DFT results

GaBP2 (P-6m2) / DFT-LDA / shear modulus (VRH average): 29.40 GPa / E_VRH: 75.46 GPa / C11: 265.8 GPa / C12: 131.0 GPa / C13: 5.22 GPa
Mn2Au intermetallic (Cmcm) / PET-OMat-S (machine-learned potential) (remark: doubtful: it relaxed to a cell whose proportions differ from the given one's by over 8%) / shear modulus (VRH average): 39.05 GPa / E_VRH: 95.84 GPa / isotropic Poisson ratio (VRH): 0.227 / polycrystalline longitudinal sound velocity: 3.157 km/s / transverse acoustic velocity vT in polycrystalline form: 1.876 km/s / θD^el: 249.1 K
La2CoAlO6 (lanthanum cobalt aluminum oxide) (P4/mmm) / PET-OMat-S (machine-learned potential) / shear modulus (VRH average): 113.0 GPa / E_VRH: 279.6 GPa / C11: 320.7 GPa / C12: 101.3 GPa / C13: 105.6 GPa / C33: 328.9 GPa
YScIn2N4 (yttrium scandium indium nitride) (P2/m) / PET-OMat-S (machine-learned potential) / shear modulus (VRH average): 85.18 GPa / E_VRH: 217.2 GPa
ordered Hg0.5Zn0.5S0.5Te0.5 (P3m1) / Stillinger-Weber (force field) / shear modulus (VRH average): 22.02 GPa / E_VRH: 60.15 GPa / C11: 109.8 GPa / C12: 65.82 GPa / C13: 56.03 GPa / C33: 100.6 GPa
FeNi5 intermetallic (P-3m1) / EAM (force field) / shear modulus (VRH average): 89.76 GPa / E_VRH: 234.2 GPa / C11: 317.5 GPa / C12: 130.0 GPa / C13: 116.7 GPa / C33: 454.3 GPa
CdHgTe2 (P3m1) / PW91 / shear modulus (VRH average): 13.52 GPa / E_VRH: 36.34 GPa / C11: 60.11 GPa / C12: 32.92 GPa / C13: 25.33 GPa
Pd2GeSi2 (I4/mmm) / MACE-MPA-0 (machine-learned potential) (remark: doubtful: it relaxed to a cell whose proportions differ from the given one's by over 8%) / shear modulus (VRH average): 13.43 GPa / E_VRH: 38.78 GPa / C11: 116.6 GPa / C12: 106.0 GPa / C13: 110.1 GPa / C33: 187.5 GPa